Calculated properties

At the r2SCAN level, MgTiH4 in P4/mmm shows a V/N of 8.0 Å³ per atom. According to r2SCAN, Bi1 Pb1 Pt2 in P-6m2, no. 187 has a theoretical density of 14.74 g/cc, an energy relative to the most stable decomposition products of -2 meV atom⁻¹, a cohesion energy of 4.41 eV per atom and an electronic density of states at the Fermi level N(E_F) of 0.42 per eV per atom. At the HSE06 level, F6 Hf1 Na2 in Fddd, no. 70 shows a calculated energy gap of 9.51 eV. At the r2SCAN+U level, NaFeCl4 in P212121 shows a maximum on-site magnetic moment of 3.91 Bohr magnetons, a magnetic polarization J of 0.00 T and an energy of the lowest non-ferromagnetic order relative to the ferromagnetic state of -3 meV per magnetic atom. According to r2SCAN, Mo6 Pb1 S2 Se6 in P-1, no. 2 has a formation enthalpy of -0.65 eV per atom. At the r2SCAN+rVV10 level, Ag1 F1 Pb1 S1 in Cmme, no. 67 shows a theoretical density of 7.83 g/cc, an energy relative to the most stable decomposition products of 6 meV atom⁻¹ and a cohesion energy of 3.73 eV per atom. According to HSE06, Ir1 P1 Sb1 in Pc, no. 7 has a calculated energy gap of 1.12 eV. According to r2SCAN, Ga1 I1 Te1 in P3m1, no. 156 has a V/N of 36.5 Å³ per atom. At the r2SCAN level, Lu1 Mn1 Si2 in I41/amd, no. 141 shows a shear modulus of 76 GPa and a Young's modulus of elasticity of 189 GPa. At the r2SCAN level, As1 K1 Te3 in P1, no. 1 shows a V/N of 39.2 Å³ per atom. At the r2SCAN level, Fe3 S1 Se5 in P2/m, no. 10 shows a B_0 of 128 GPa. According to r2SCAN+U, Cu3 Mn2 Na3 O10 in Cm, no. 8 has a maximum on-site magnetic moment of 2.65 Bohr magnetons, a magnetic polarization J of 0.00 T and an energy of the lowest non-ferromagnetic order relative to the ferromagnetic state of -38 meV per magnetic atom.